Calculated properties

formula; symmetry; system; functional; remark; result; experiment
B2 nickel monoaluminide; -; +1% uniaxial strain along [111]; PBE; -; lowest optical phonon at the zone centre (negative if imaginary) 276.1 cm⁻¹; -
Ge5C3; P-43m, cubic; -; PBEsol; -; lowest optical phonon at the zone centre (negative if imaginary) 133.8 cm⁻¹; -
wurtzite cadmium telluride; P63mc, hexagonal; -; PBEsol; -; lowest optical phonon at the zone centre (negative if imaginary) 27.52 cm⁻¹; -
ordered InP0.5As0.5; P-4m2, tetragonal; +1.5% uniaxial strain along [001]; PET-OMat-S (machine-learned potential); -; lowest optical phonon at the zone centre (negative if imaginary) 59.76 cm⁻¹; -
TaNi2; I4/mmm, tetragonal; at 5 GPa; EAM (force field); doubtful: it relaxed to a cell whose proportions differ from the given one's by over 8%; lowest optical phonon at the zone centre (negative if imaginary) 179.7 cm⁻¹; -
ordered CdSe0.5Te0.5; P3m1, trigonal; -; bond-order (force field); -; lowest optical phonon at the zone centre (negative if imaginary) 55.92 cm⁻¹; -
aluminum niobate; Cmmm, orthorhombic; +2.4% biaxial strain in the (010) plane, other dimensions held; PBE; -; "lowest optical phonon at the zone centre (negative if imaginary) -126.9 cm⁻¹; mean electronic relative permittivity 5.249; long-wavelength refractive index (mean over directions) 2.291"; -
Ba3In2O3S3; Imm2, orthorhombic; -; MACE-MPA-0 (machine-learned potential); -; lowest optical phonon at the zone centre (negative if imaginary) -113.8 cm⁻¹; -
ordered InSe0.5S0.5; -; nanosheet; PBEsol+D3(BJ)-ATM+SOC; -; lowest optical phonon at the zone centre (negative if imaginary) 38.45 cm⁻¹; -
Ag2MgHfSe4; P-3m1, trigonal; -; PET-OMat-S (machine-learned potential); -; lowest optical phonon at the zone centre (negative if imaginary) 10.40 cm⁻¹; -
AuCu3As2; P-4m2, tetragonal; -; MACE-MPA-0 (machine-learned potential); -; lowest optical phonon at the zone centre (negative if imaginary) 43.15 cm⁻¹; -
zinc metastannate; R3m, rhombohedral; +2.4% biaxial strain in the (0001) plane; rev-vdW-DF2; -; lowest optical phonon at the zone centre (negative if imaginary) 116.4 cm⁻¹; -
WMoS4; P-6m2; +2% biaxial strain in the (0001) plane, other dimensions held; PBE+D3(BJ); -; "lowest optical phonon at the zone centre (negative if imaginary) 30.61 cm⁻¹; mean electronic relative permittivity 12.33"; -
zinc silicon nitride; R-3m, rhombohedral; -; PBE; -; "lowest optical phonon at the zone centre (negative if imaginary) 82.83 cm⁻¹; mean electronic relative permittivity 6.892; long-wavelength refractive index (mean over directions) 2.625; birefringence (extraordinary less ordinary index) 0.188"; ZnSiN2 (Pna21): refractive index = 2.18 (film, at 676.4 nm, in the basal plane, TM guided mode, assumed to be n_y)
ordered ZnSe0.25Te0.75; P3m1, trigonal; -; RPBE; -; lowest optical phonon at the zone centre (negative if imaginary) 29.55 cm⁻¹; -
BaHgF2Cl2; R-3m, rhombohedral; -; PET-OMAD-S+D3(BJ) (machine-learned potential); -; lowest optical phonon at the zone centre (negative if imaginary) -111.4 cm⁻¹; -